Simulation summary

Task: estimate the rev-vdW-DF2 result for RuF5 adsorbed on Ru/Si-terminated CsCl-type RuSi(110) precovered with 10.3 F per nm² (simulation cell of 0.97 nm² in the surface plane) (remark: the surface itself rearranges; the layer rearranges into a lower form than its reference; an adsorbed state may be short-lived; the layer has a lower arrangement that the search missed; the search may have missed a lower arrangement of the layer; may include a further rebuilding of the surface; the layer is metastable).
Answer: shortest bond from adsorbate Ru to surface Si 2.45 Å, shortest bond from adsorbate Ru to surface Ru 2.94 Å, shortest bond from adsorbate F to surface Si 1.66 Å, shortest bond from adsorbate F to surface Ru 2.09 Å and longest Ru-F bond length within the adsorbate 2.18 Å